First-principles data

Formula & System & Functional & Remark & Standard Gibbs energy change at 25 °C [kJ/mol] \\
\hline
aqueous conversion of [In(NO3)(OH)(H2O)4]⁺ (octahedral, singlet, ligand bound by 1 O) to [In(NO3)(OH)(H2O)5]⁺ (pentagonal bipyramidal, singlet, ligand bound by 1 O) & balanced by liquid water; ligand, in any protonation state: nitrate & r²SCAN-D4/SMD//B3LYP-D4 with no outer waters & not checked against measurements & 16.1 \\
the aqueous conversion of [VO2(C4H6O6)(H2O)3]⁺ (distorted octahedral, singlet, ligand bound by 1 carboxyl O, protonated at alcohol O ×2 and carboxyl O ×2) to [VO(C4H5O6)(OH)(H2O)2]⁺ (trigonal bipyramidal, singlet, ligand bound by 1 alcohol O, protonated at alcohol O and carboxyl O ×2) & balanced by liquid water; ligand, in any protonation state: L-tartrate & LC-ωPBE-D3(BJ)/SMD//B3LYP-D4 with no outer waters & not checked against measurements & -4.7 \\
aqueous conversion of [RuOF4(H2O)] (octahedral, triplet) to [RuOF4] (square pyramidal, singlet) & balanced with H2O(l) & ωB97M-V/SMD//B3LYP-D4 with no outer waters & not checked against measurements & -0.6 \\
the aqueous conversion of [TiO(C4H6O6)(H2O)4]²⁺ (distorted octahedral, singlet, ligand bound by 1 carboxyl O, protonated at alcohol O ×2 and carboxyl O ×2) to [Ti(C4H5O6)(OH)(H2O)3]²⁺ (octahedral, singlet, ligand bound by 1 alcohol O and 1 carboxyl O, protonated at alcohol O and carboxyl O ×2) & balanced by liquid water; ligand, in any protonation state: L-tartrate & LC-ωPBE-D3(BJ)/SMD//B3LYP-D4 with no outer waters & not checked against measurements & -8.2 \\
aqueous conversion of [Fe(C2H2N3)(H2O)5]⁺ (octahedral, quintet, ligand bound by 1 ring N) to [Fe(C2H3N3)(OH)(H2O)3]⁺ (trigonal bipyramidal, quintet, ligand bound by 1 ring N, protonated at ring N) & balanced by liquid water; ligand, in any protonation state: 1,2,4-triazole & r²SCAN-D4/SMD//B3LYP-D4 with no outer waters & not checked against measurements & 9.6 \\
aqueous conversion of [Cu(CN)2(H2O)2]⁻ (roughly seesaw, singlet, ligand bound by 2 C) to [Cu(CN)2]⁻ (linear, singlet, ligand bound by 2 C) & balanced by liquid water; ligand, in any protonation state: cyanide & LC-ωPBE-D3(BJ)/SMD//B3LYP-D4 with no outer waters & not checked against measurements & -21.0 \\
aqueous conversion of C4H4O4 (singlet, protonated at carboxyl O ×2) to C4H4O4 (singlet, closed by a hydrogen bond from an acidic OH to another of its oxygens, protonated at carboxyl O ×2) & ligand, in any protonation state: maleate & ωB97M-V/SMD//B3LYP-D4 with 12 explicit outer waters and a learned potential's vibrations & not checked against measurements; unsure by about 10 kJ/mol & 19.0 \\
aqueous conversion of [In(C2H7NO)(H2O)4]³⁺ (octahedral, singlet, ligand bound by 1 alcohol OH and 1 amine N, protonated at coordinated alcohol O) to [In(C2H7NO)(H2O)5]³⁺ (octahedral, singlet, ligand bound by 1 amine N, protonated at alcohol O) & balanced by liquid water; ligand, in any protonation state: ethanolamine & LC-ωPBE-D3(BJ)/SMD//B3LYP-D4 with no outer waters & not checked against measurements & 18.2 \\
aqueous conversion of [Cu(C3H5NO2S)(H2O)3] (square pyramidal, doublet, ligand bound by 1 amine N and 1 thiol S) to [Cu(C3H5NO2S)(H2O)2] (square planar, doublet, ligand bound by 1 amine N and 1 thiol S) & balanced by liquid water; ligand, in any protonation state: L-cysteinate & ωB97M-V/SMD//B3LYP-D4 with no outer waters & not checked against measurements & 9.0 \\
aqueous conversion of [Hg(C2O4)(H2O)3] (distorted square pyramidal, singlet, ligand bound by 2 carboxyl O) to [Hg(C2HO4)(OH)(H2O)] (T-shaped, singlet, ligand bound by 1 carboxyl O, protonated at carboxyl O) & balanced by liquid water; ligand, in any protonation state: oxalate & LC-ωPBE-D3(BJ)/SMD//B3LYP-D4 with no outer waters & not checked against measurements & -5.6 \\
aqueous conversion of [Ba(C4H4O6)(H2O)7] (distorted bicapped square antiprismatic, singlet, ligand bound by 2 alcohol OH and 1 carboxyl O, protonated at coordinated alcohol O ×2) to [Ba(C4H4O6)(H2O)5] (dodecahedral, singlet, ligand bound by 2 alcohol OH and 1 carboxyl O, protonated at coordinated alcohol O ×2) & balanced by liquid water; ligand, in any protonation state: L-tartrate & PBE0-D3(BJ)/SMD//B3LYP-D4 with no outer waters & not checked against measurements & -22.3 \\
the aqueous conversion of [GaCl3(H2O)] (tetrahedral, singlet) to [GaCl3(H2O)3] (octahedral, singlet) & balanced by liquid water & LC-ωPBE-D3(BJ)/SMD//B3LYP-D4 with no outer waters & not checked against measurements & 35.1 \\
aqueous conversion of [WO2(C3H2O4)(OH)2]²⁻ (distorted octahedral, singlet, ligand bound by 2 carboxyl O) to [WO3(C3H2O4)]²⁻ (trigonal bipyramidal, singlet, ligand bound by 2 carboxyl O) & balanced by liquid water; ligand, in any protonation state: malonate & LC-ωPBE-D3(BJ)/SMD//B3LYP-D4 with no outer waters & not checked against measurements & 15.3 \\
aqueous conversion of [Cu(H3SiO4)(OH)(H2O)3] (square pyramidal, doublet, ligand bound by 1 O, protonated at O ×3) to [Cu(H3SiO4)(OH)(H2O)2] (square planar, doublet, ligand bound by 1 O, protonated at O ×3) & balanced by liquid water; ligand, in any protonation state: silicate & LC-ωPBE-D3(BJ)/SMD//B3LYP-D4 with no outer waters & not checked against measurements & -2.7 \\
the aqueous conversion of [Zr(C3H4O3)(OH)2(H2O)3] (distorted pentagonal bipyramidal, singlet, ligand bound by 1 alcohol O and 1 carboxyl O) to [Zr(C3H4O3)(OH)2(H2O)2] (octahedral, singlet, ligand bound by 1 alcohol O and 1 carboxyl O) & balanced by liquid water; ligand, in any protonation state: L-lactate & PBE0-D3(BJ)/SMD//B3LYP-D4 with no outer waters & not checked against measurements & -16.1 \\
the aqueous conversion of [Cu(C5H7O2)(H2O)4]⁺ (octahedral, doublet, ligand bound by 2 carbonyl O) to [Cu(C5H7O2)(H2O)3]⁺ (square pyramidal, doublet, ligand bound by 2 carbonyl O) & balanced by liquid water; ligand, in any protonation state: acetylacetonate & ωB97M-V/SMD//B3LYP-D4 with no outer waters & not checked against measurements & -3.0 \\
aqueous conversion of [Zn(C6H4O2)(OH)(H2O)]⁻ (distorted tetrahedral, singlet, ligand bound by 2 phenolic O) to [Zn(C6H4O2)(OH)(H2O)2]⁻ (trigonal bipyramidal, singlet, ligand bound by 2 phenolic O) & balanced by liquid water; ligand, in any protonation state: catecholate & PBE0-D3(BJ)/SMD//B3LYP-D4 with no outer waters & not checked against measurements & 15.2 \\
the aqueous conversion of [CuO(H2O)4]⁺ (square pyramidal, triplet) to [Cu(OH)2(H2O)3]⁺ (square pyramidal, singlet) & balanced by liquid water & PBE0-D3(BJ)/SMD//B3LYP-D4 with no outer waters & not checked against measurements & 11.1 \\
aqueous conversion of C4H5O5⁻ (singlet, closed by a hydrogen bond from an acidic OH to another of its oxygens, protonated at alcohol O and carboxyl O) to C4H5O5⁻ (singlet, protonated at alcohol O and carboxyl O) & ligand, in any protonation state: L-malate & ωB97M-V/SMD//B3LYP-D4 with 12 explicit outer waters and a learned potential's vibrations & not checked against measurements; unsure by about 10 kJ/mol & 2.0 \\
aqueous conversion of [TaO(C2H4NO2)(OH)3]⁻ (octahedral, singlet, ligand bound by 1 amine N and 1 carboxyl O) to [Ta(C2H4NO2)(OH)5]⁻ (pentagonal bipyramidal, singlet, ligand bound by 1 amine N and 1 carboxyl O) & balanced by liquid water; ligand, in any protonation state: glycinate & ωB97M-V/SMD//B3LYP-D4 with 12 explicit outer waters and a learned potential's vibrations & not checked against measurements; unsure by about 10 kJ/mol & 16.0 \\
aqueous conversion of [Hg(C3H3O4)(OH)(H2O)2] (distorted seesaw, singlet, ligand bound by 1 carboxyl O, protonated at carboxyl O) to [Hg(C3H3O4)(OH)] (linear, singlet, ligand bound by 1 carboxyl O, protonated at carboxyl O) & balanced by liquid water; ligand, in any protonation state: malonate & PBE0-D3(BJ)/SMD//B3LYP-D4 with no outer waters & not checked against measurements & -18.5 \\
aqueous conversion of [Sc(OH)4(H2O)2]⁻ (distorted octahedral, singlet) to [Sc(OH)4]⁻ (tetrahedral, singlet) & balanced with H2O(l) & ωB97M-V/SMD//B3LYP-D4 with no outer waters & not checked against measurements & -16.2 \\
aqueous conversion of [WO2F(OH)2(H2O)]⁻ (distorted octahedral, singlet) to [WO2F(OH)2]⁻ (square pyramidal, singlet) & balanced with H2O(l) & PBE0-D3(BJ)/SMD//B3LYP-D4 with no outer waters & not checked against measurements & -9.1 \\
aqueous conversion of [MnCl(OH)(H2O)4] (octahedral, sextet) to [MnCl(OH)(H2O)3] (trigonal bipyramidal, sextet) & balanced with H2O(l) & ωB97M-V/SMD//B3LYP-D4 with 12 explicit outer waters and a learned potential's vibrations & not checked against measurements; unsure by about 10 kJ/mol & 2.0 \\
aqueous conversion of [CoF(OH)(H2O)4] (octahedral, quartet) to [CoF(OH)(H2O)3] (trigonal bipyramidal, quartet) & balanced with H2O(l) & LC-ωPBE-D3(BJ)/SMD//B3LYP-D4 with no outer waters & not checked against measurements & -9.0 \\
aqueous conversion of [Cu(C5H5N)(H2O)2]⁺ (distorted T-shaped, singlet, ligand bound by 1 ring N) to [Cu(C5H5N)(H2O)]⁺ (linear, singlet, ligand bound by 1 ring N) & balanced by liquid water; ligand, in any protonation state: pyridine & PBE0-D3(BJ)/SMD//B3LYP-D4 with no outer waters & not checked against measurements & -4.4 \\
aqueous conversion of [Cd(C2H6O7P2)(H2O)4] (octahedral, singlet, ligand bound by 2 phosphoryl O, protonated at alcohol O and phosphoryl O ×2) to [Cd(C2H6O7P2)(H2O)3] (trigonal bipyramidal, singlet, ligand bound by 2 phosphoryl O, protonated at alcohol O and phosphoryl O ×2) & balanced by liquid water; ligand, in any protonation state: 1-hydroxyethane-1,1-diphosphonate & PBE0-D3(BJ)/SMD//B3LYP-D4 with no outer waters & not checked against measurements & 4.3 \\
aqueous conversion of [Ti(C9H6NO)(OH)3(H2O)] (distorted octahedral, singlet, ligand bound by 1 phenolic O and 1 ring N) to [Ti(C9H6NO)(OH)3] (trigonal bipyramidal, singlet, ligand bound by 1 phenolic O and 1 ring N) & balanced by liquid water; ligand, in any protonation state: 8-hydroxyquinolinate & LC-ωPBE-D3(BJ)/SMD//B3LYP-D4 with no outer waters & not checked against measurements & -3.7 \\
the aqueous conversion of [Hf(O2)(OH)3(H2O)2]⁻ (pentagonal bipyramidal, singlet, ligand bound by 2 O) to [Hf(HO2)(OH)4(H2O)]⁻ (octahedral, singlet, ligand bound by 1 O, protonated at O) & balanced by liquid water; ligand, in any protonation state: peroxide & ωB97M-V/SMD//B3LYP-D4 with 12 explicit outer waters and a learned potential's vibrations & not checked against measurements; unsure by about 10 kJ/mol & 23.0 \\
aqueous conversion of [Te(C3H2O4)(OH)5]⁻ (octahedral, singlet, ligand bound by 1 carboxyl O) to [TeO(C3H2O4)(OH)3]⁻ (octahedral, singlet, ligand bound by 2 carboxyl O) & balanced by liquid water; ligand, in any protonation state: malonate & PBE0-D3(BJ)/SMD//B3LYP-D4 with no outer waters & not checked against measurements & 9.2 \\
the aqueous conversion of [Co(NH3)3(H2O)3]²⁺ (octahedral, quartet) to [Co(NH3)3(H2O)2]²⁺ (trigonal bipyramidal, quartet) & balanced by liquid water & PBE0-D3(BJ)/SMD//B3LYP-D4 with no outer waters & not checked against measurements & 2.9 \\
the aqueous conversion of [Ru(NO3)(OH)(H2O)4] (octahedral, singlet, ligand bound by 1 O) to [Ru(NO3)(OH)(H2O)3] (octahedral, singlet, ligand bound by 2 O) & balanced by liquid water; ligand, in any protonation state: nitrate & ωB97M-V/SMD//B3LYP-D4 with no outer waters & not checked against measurements & 5.5 \\